Density: theory against experiment

Mn2B (I4/mcm)
- measured: 7.19 g/cm³ (CuAl2 type, X-ray density, X-ray diffraction)
- measured: 7.2 g/cm³ (CuAl2 type, directly measured, not X-ray, direct density measurement)
- measured: 7.18 g/cm³ (tetragonal, theoretical density from lattice)
- calculated, PBEsol: 7.856 g/cm³
- calculated, PBE: 7.55 g/cm³
- calculated, r²SCAN: 7.811 g/cm³

ZnCl2 (I-42d)
- measured: 2.91 g/cm³ (α)
- measured: 3 g/cm³ (α, calculated from lattice parameters)
- calculated, HSE06+D3: 3.12 g/cm³
- calculated, PBEsol: 2.909 g/cm³
- calculated, HSE06: 2.61 g/cm³
- calculated, PBE: 2.633 g/cm³
- calculated, PBE+D3(BJ): 3.08 g/cm³

WC-type MoC
- measured: 8.65 g/cm³ (γ, hexagonal)
- calculated, r²SCAN: 8.67 g/cm³
- calculated, PBE: 8.62 g/cm³
- calculated, r2SCAN+rVV10: 8.71 g/cm³
- calculated, r2SCANh: 8.76 g/cm³
- calculated, LDA: 8.96 g/cm³

D019 PuGa3
- measured: 9.48 g/cm³ (Ni3Sn type, X-ray)
- calculated, r²SCAN: 9.65 g/cm³

K2Sb2(SO4)F6 (P21/c)
- measured: 3.56 g/cm³ (monoclinic, measured density)
- calculated, r²SCAN: 3.62 g/cm³

NiSeO4 (Cmcm)
- measured: 4.808 g/cm³ (NiSO4 type, 298 K, X-ray density, X-ray powder diffraction)
- calculated, r²SCAN: 4.82 g/cm³
- calculated, r2SCAN+U+rVV10: 4.87 g/cm³
- calculated, r2SCAN+rVV10: 4.91 g/cm³
- calculated, PBE+U: 4.49 g/cm³
- calculated, PBE: 4.61 g/cm³

pyrochlore Er2Ti2O7
- measured: 7000 kg/m³, or 7 g/cm³
- calculated, r²SCAN: 7.14 g/cm³
- calculated, r2SCAN+U: 7.13 g/cm³
- calculated, HSE06: 7.18 g/cm³
- calculated, r2SCANh: 7.2 g/cm³
- calculated, r2SCAN+rVV10: 7.19 g/cm³

hexagonal close-packed Y
- measured: 4.5 g/cm³ (α, 300 K)
- calculated, PBE: 4.497 g/cm³
- calculated, r²SCAN: 4.402 g/cm³
- calculated, PBEsol: 4.722 g/cm³

Pd2Al (Pnma)
- measured: 9.339 g/cm³ (X-ray)
- calculated, r²SCAN: 9.26 g/cm³
- calculated, PBE: 8.998 g/cm³
- calculated, rev-vdW-DF2: 9.18 g/cm³

rock-salt YSb (Fm-3m)
- measured: 5.97 g/cm³ (298 K)
- calculated, HSE06: 5.89 g/cm³
- calculated, r2SCAN+rVV10: 5.92 g/cm³
- calculated, PBE: 5.86 g/cm³
- calculated, PBEsol: 6.11 g/cm³
- calculated, r²SCAN: 5.84 g/cm³

Bi-I
- measured: 9.78 g/cm³ (rhombohedral, 293 K)
- measured: 9.8 g/cm³ (native bismuth)
- measured: 9.747 g/cm³ (at STP)
- calculated, r²SCAN: 9.454 g/cm³
- calculated, rev-vdW-DF2: 9.68 g/cm³
- calculated, PBEsol: 10.08 g/cm³
- calculated, PBE: 9.425 g/cm³
- calculated, LDA: 10.32 g/cm³

Li2SrSiS4 (I-42m)
- measured: 2.661 g/cm³ (tetragonal, X-ray density)
- calculated, PBE: 2.58 g/cm³
- calculated, HSE06: 2.62 g/cm³
- calculated, HSEsol: 2.7 g/cm³
- calculated, r2SCANh: 2.62 g/cm³
- calculated, r²SCAN: 2.61 g/cm³